{"formula": "diamond cubic Si", "sg": "Fd-3m", "case": "Al on Si's site next to interstitial Co, charge 0, spin 1, about C3v symmetry, nucleus: Si with 4 Si at 2.35 to 2.36 Å, 4.48 Å from the atom with the most spin, mean of 6 alike", "xc": "DD-PBE0 on HSE06 geometries", "remark": "the isotropic part lacks core polarization", "A_iso(²⁹Si) [MHz]": -5.26, "A_dip(²⁹Si) (A∥ = A_iso + 2A_dip) [MHz]": -0.77}
{"formula": "4H-SiC", "sg": "P63mc", "case": "O on C's site next to a vacancy of Si, 4H polytype, charge -1, spin 1/2, on the hexagonal site of C and the quasi-cubic site of Si, about C1 symmetry, nucleus: Si with 4 C at 1.83 to 1.90 Å, 1.83 Å from the atom with the most spin", "xc": "DD-PBE0 on HSE06 geometries", "remark": "the isotropic part lacks core polarization", "A_iso(²⁹Si) [MHz]": 27.6, "A_dip(²⁹Si) (A∥ = A_iso + 2A_dip) [MHz]": 0.81}
{"formula": "β-Si3N4", "case": "arsenic substitutional on silicon, charge -2, spin 1/2, about C1 symmetry, nucleus: Si with 4 N at 1.71 to 1.77 Å, 3.11 Å from the atom with the most spin", "xc": "HSE06 hybrid DFT", "remark": "this charge is never the stable one; the isotropic part lacks core polarization", "A_iso(²⁹Si) [MHz]": -16.2, "A_dip(²⁹Si) (A∥ = A_iso + 2A_dip) [MHz]": -1.04}
{"formula": "α-quartz SiO2", "sg": "P3221", "case": "interstitial Fe, charge +1, spin 3/2, about C2 symmetry, nucleus: Si with 4 O at 1.60 to 1.65 Å, 2.94 Å from the atom with the most spin, mean of 2 alike", "xc": "PBEsol on HSE06 geometries", "remark": "the isotropic part lacks core polarization", "A_iso(²⁹Si) [MHz]": -0.45, "A_dip(²⁹Si) (A∥ = A_iso + 2A_dip) [MHz]": -0.55}